Computed values

| crystal | case | method | remark | result |
|---|---|---|---|---|
| bare (110)-oriented Mo | band of the bend of CH bonded to two C and Mo (mixed with the C-C stretch of CH bonded to two C and Mo; bend of CH bonded to two C and two Mo; the highest in wavenumber of 3 such; one mode per cell) at the reacting site after the step C5H5* → C5H4* + H* (earlier: Cp is adsorbed alone), 1.1 nm² per periodic cell | r²SCAN+rVV10 | such values missed their lab check in r2SCAN+rVV10; the product may have lower forms | harmonic frequency 1387 cm^-1; harmonic frequency with H replaced by D 1305 cm^-1 |
| surface reaction Pt(CH₃)₂(CO)₂* + H* ⟶ Pt(CH₃)(CO)₂* + CH₄* on the Pt(111) slab | - | harmonic transition-state theory on rev-vdW-DF2 | this method missed its lab check on barriers; a ligand is bound by another atom than usual | log10 of the reverse reaction rate per site in s⁻¹ at unit coverages and 300 °C 3.4 |